Calculated properties

Q: What does HSE give for CsIr3Rb2Se6 in Cm?
A: The average distance from the Se site to its 3 nearest neighbors is 2.528 angstrom.

Q: What does r²SCAN give for BaN2Zr in P4/nmm?
A: The heat of formation is -1.6 eV/atom.

Q: What does vdW-DF3-opt1 give for AlCu2ScSe4 in I-42m (under biaxial strain of +1.5% in the (001) plane, other dimensions fixed)?
A: The E(ε) − E(0) is 4.023 meV/atom and the avg. in-plane stress (+ = tension) is 2.196 GPa.

Task: estimate the PET-OMAD-S (machine-learned potential) result for InMg2SnSr in I4mm.
Answer: C44 26.53 GPa, polycrystalline Poisson's ratio ν (Hill average) 0.258, vL (polycrystal) 3.853 km/s, transverse elastic wave velocity in the polycrystal 2.199 km/s and θD from the mean sound velocity 241.8 K

Q: What does DFT-LDA give for VTiMo2Te8 in Pmm2?
A: The net magnetic moment μ is 0.0 μB/atom.

Q: What does r²SCAN give for H6K2O6Pb in R-3 (remark: without LO-TO splitting)?
A: The highest-frequency Γ mode without LO–TO splitting is 3464 cm⁻¹.

Q: What does PBEsol on HSE06 bands with spin–orbit coupling give for pseudocubic P4Si3 in P-43m ((110) biaxial strain, ε = -0.75%)?
A: The μe at room temperature (⊥ strained plane) is 453.2 cm2/V·s, the orientation-averaged mobility of holes at room temperature is 182.5 cm2/V·s, the average hole mobility in the strained plane at room temperature is 219.2 cm2/V·s and the hole mobility perpendicular to the strained plane at room temperature is 108.9 cm2/V·s.

Q: What does GGA-PBEsol give for GaIn2SeTe2 in P-3m1 ((11-20) biaxial strain, ε = +1.5%)?
A: The cell volume per atom is 26 Å³ per atom.

Q: What does evGW0@PBEsol give for Bi2O7Si2 in C2/m (P = 12 GPa)?
A: The calculated band-gap energy is 4.5 eV.

Q: What does r²SCAN give for iron(II) pyrophosphate in C2/m (remark: doubtful: the run may have ended in a false, metastable or unconverged electronic or spin state)?
A: The min. optical phonon freq. at Γ (imag. as negative) is -1042 cm⁻¹.

Task: estimate the r2SCAN-L result for InGa2BP4 in R3m.
Answer: calculated band-gap energy 0.4 eV

Task: estimate the HSE result for K3Sc2AlSb3H3 in R3.
Answer: cell volume per atom 29 Å³ per atom

Task: estimate the r2SCAN+rVV10 result for HfTiSe3S in C2.
Answer: average distance between S and its 3 nearest neighbours 2.467 angstrom and average distance between Se and its 3 nearest neighbours 2.617 angstrom

Q: What does r²SCAN give for HgSnSe in Cmme (at 4.5 GPa)?
A: The longest Hg–neighbour distance in the first coordination sphere is 3.379 angstrom and the change in cell volume is -10.99 %.

Task: estimate the RS-DDH result for rubidium hydrogen sulfide in Cmcm (under biaxial strain of +2% in the (001) plane, other dimensions fixed).
Answer: calculated band-gap energy 5.7 eV

Q: What does DFT-LDA give for ordered Si0.25Ge0.75S in Cm?
A: The DOS within ~0.4 eV of EF is 0.061 states/eV per atom, the maximum phonon frequency at Γ (simulation cell) is 525.4 cm⁻¹ and the alloy formation enthalpy from the Cmc21 parent compounds SiS and GeS is 2.046 meV/atom.